the niobium oxide NbO (space group #187) was studied in r²SCAN, where its lowest zone-center optical phonon frequency (negative if imaginary) equals 289.7 cm^-1.
NbMo2 (space group Cmcm) was studied in r²SCAN, where its computed E_g equals 0.00 eV.
Within WC, Cd₂GaPN₄ (space group #31) (lattice fixed to that of Cd₂InPN₄) is found to have a computed minimum direct energy gap of 0.430 eV.
the iron platinum boride FePt₃B₂ (space group #42) was studied in GGA-PBEsol, where its total magnetic moment per atom equals 0.41 μB/atom.
the nickel palladium oxide NiPd₂O₄ (space group #65) was studied in r²SCAN, where its mean separation ⟨d⟩ between palladium and its 6 closest neighbors equals 2.195 Å.
Within PBEsol+D3(BJ), Rb2GeF4Br2 (space group I4/mmm) (remark: doubtful: it includes the strain energy of another functional's geometry) is found to have a formation energy of -2.33 eV/atom.
Hf₃TaCN₃ (space group #221) was studied in r²SCAN, where its computed E_g equals 0.00 eV.
Within MACE-MPA-0 (machine-learned potential), Zn₂HgSeTe₂ (space group #8) is found to have a B_0 of 43 GPa.
Within r²SCAN, Ba4AuZn (space group P4/mmm) is found to have a volumetric mass density of 5.246 g cm⁻³, an average nearest-neighbor distance of 3.459 Å, a unit-cell parameter a of 4.098 Å, a unit-cell parameter c of 15.30 Å and an average Au-site bond length (8 nearest neighbors) of 3.443 Å.
La2SbTe (space group R3m) was studied in GGA-PBEsol, where its lowest zone-center optical phonon frequency (negative if imaginary) equals 93.11 cm^-1, its phonon-limited in-plane resistivity ρ_ab at room temperature equals 52.23 μΩ-cm, its c-axis resistivity due to electron-phonon scattering at room temperature equals 93.13 μΩ-cm, its electron-phonon coupling constant λ equals 0.346 and its average distance an electron travels between collisions at room temperature equals 4.329 nm.
Within MACE-MPA-0 (machine-learned potential), TlK₄CuO₂S (space group #123) (remark: without LO-TO splitting) is found to have a highest-frequency Γ mode without LO–TO splitting of 599 cm^-1.
Within HLE16, In2Ga4As3Sb3 (space group P3m1) is found to have a computed E_g of 0.00 eV.